Simulation summary

* Pd2AuBi4 in R-3m, (10-11) surface, 3.9 Å film: HSE (remark: doubtful: it includes the strain energy of another functional's geometry) surface energy 0.28 J/m2
* Rb2PdSSe in Cmc21, neutral H interstitial, 30-atom cell: GGA-PBEsol net spin moment of the cell 0.966 μB, largest spin moment on one atom 0.185 μB
* GeC in P2/m, neutral Ge vacancy (site 2 of 2), 32-atom cell, Ge-rich: rVV10 (remark: doubtful: the cell, or its vacuum, may be too small for this result) formation energy 2.36 eV
* rhombohedral SnZrCl6 in R-3, rhombohedral, point defect Sb_Sn, 1 in every 4 substituted: DFT-LDA (remark: doubtful) net spin moment of the cell 0.003 μB, largest spin moment on one atom 0.000 μB
* cubic MgLaRh4 in F-43m, cubic, point defect Va_La^×, supercell size: 24 atoms, reference: pure elements: GGA-PBEsol formation energy 4.21 eV
* orthorhombic Ag8Au2Sn2BiSb3 in Fmm2, orthorhombic: r²SCAN volume 21.0 Å³/atom
* tetragonal Rb2SrSnTe4 in I-42m, tetragonal: r2SCAN+SOC (remark: doubtful: it includes the strain energy of another functional's geometry) formation energy -1.12 eV/atom
* fergusonite LuNbO4 in C2/c, Na substituting for Nb, 1 in 4: r²SCAN net spin moment of the cell 4 μB, largest spin moment on one atom 0.796 μB
* monoclinic SnGe3SeTe3 in Cm, monoclinic: r²SCAN theoretical widest gap near the Fermi level 0.325 eV, theoretical gap between filled and empty levels 0.325 eV
* monoclinic CdZn2HgSe3Te in Cm, monoclinic: GGA-PBEsol bulk modulus 54 GPa
* triclinic In4P3Sb in P1, triclinic, point defect Sn_Sb, 1 in every 4 substituted: r2SCAN+D3(BJ) (remark: doubtful: the moment doesn't fit the electron count, so bands are partly filled on this k-mesh) net spin moment of the cell 0.667 μB, largest spin moment on one atom 0.106 μB
* triclinic Sc4Hf5ZrCo4 in P1, triclinic: r²SCAN density of states within about 0.4 eV of the Fermi level 1.053 states/eV per atom, energy of mixing from Sc2Zr3Co2 and Sc2Hf3Co2 in the C2/m structure 1.191 meV/atom
* rhombohedral MnGa in R-3m, rhombohedral, point defect Si_Ga (site 1 of 3), 1 in every 13 substituted: r²SCAN density of states within about 0.4 eV of the Fermi level 0.512 states/eV per atom, spin polarisation near the Fermi level -23.76 %, largest spin moment on one atom 3.199 μB
* hexagonal Sc6RuGe2 in P-62m, hexagonal: PET-MAD-S 1.6 (machine-learned potential) bulk modulus 77 GPa
* trigonal LuRhSn in P31m, trigonal, point defect Pt_Rh (next to 6 Lu and 3 Sn), 1 in every 9 substituted: PET-MAD-S 1.6 (machine-learned potential) substitution energy -0.71 eV
* tetragonal Si7C in I-42m, tetragonal: HSE theoretical widest gap near the Fermi level 0.983 eV, theoretical gap between filled and empty levels 0.983 eV
* Al4AsSb3 in I-42m: MACE-MPA-0 (machine-learned potential) elastic Debye temperature 280.4 K
* triclinic Nb4Pt5Ge5 in P1, triclinic, point defect O_i^×, supercell size: 28 atoms, reference: pure elements: rVV10 (remark: doubtful: it includes the strain energy of another functional's geometry) formation energy -2.05 eV
* orthorhombic Zn2HfO4 in Imma, orthorhombic, point defect Va_Hf^×, periodic cell with 28 atoms: DFT-LDA net spin moment of the cell 4 μB, largest spin moment on one atom 0.422 μB
* monoclinic Ag2In5Sn in Cm, monoclinic, (010) surface plane, 6.4 Å thick film: optB88-vdW (remark: doubtful) density of states within about 0.2 eV of the Fermi level 0.351 states/eV per atom
* hexagonal In2AlAs3 in P63mc, hexagonal, point defect In_i^×, periodic cell with 36 atoms: HSE theoretical widest gap near the Fermi level 0.630 eV, theoretical gap between filled and empty levels 0.000 eV
* monoclinic CsVCl6 in C2/m, monoclinic: HSE lattice constant a 10.88 Å, lattice constant b 7.336 Å, lattice constant c 8.161 Å, density 2.470 g/cm³, mean distance to the nearest neighbour 2.426 Å, mean distance from V to its 6 nearest neighbours 2.247 Å
* GaAl5N5P in Cm: HSE theoretical widest gap near the Fermi level 1.557 eV, theoretical gap between filled and empty levels 1.557 eV
* monoclinic KSnFI2 in P21/m, monoclinic: r2SCAN+rVV10 (remark: doubtful) electron effective mass 0.79 m_e